Computed values

| Crystal | Symmetry | Theory | Result | observed |
|---|---|---|---|---|
| TiMo | Pm-3m | Meep, on r2SCAN | contrast for dense lines and spaces on the mask 91.4 %; mask-induced best-focus difference between two pitches 15.2 nm | - |
| B2 YRh | Pm-3m | r2SCAN+rVV10 | E_form -0.86 eV atom⁻¹ | formation enthalpy = -0.789 eV/atom (298 K, high temperature calorimetry) |